Simulation summary

We ran HSE06 on NaBO2 (Cmc21) (-1.5% uniaxial strain along [010]) and found that its maximum first-shell bond length around sodium is 2.394 Å and its average transverse strain is 0.930 %.